Calculated properties

At the r²SCAN level, indium at the Σ13 (431)[-111] symmetric tilt boundary of face-centered cubic Cu (one solute per 0.98 nm² of boundary area) (remark: not checked against measurements) shows a FS segregation energy with the solute staying at the site exposed by cleavage, substitutional site in bulk Cu as zero (negative = bound) of -1.23 eV.